DFT results

When rhombohedral ordered ScSe₀.₅S₀.₅ (R3̄m, no. 166) is calculated with r²SCAN, the heat of formation is -2.01 eV per atom.